Calculated properties

post-titanite CaGe2O5, boron incorporated on the germanium sublattice (B_{Ge}) (5-fold site), site fraction 1/8 by PBE0 (remark: doubtful) => calculated width of the largest electronic gap close to EF 2.818 eV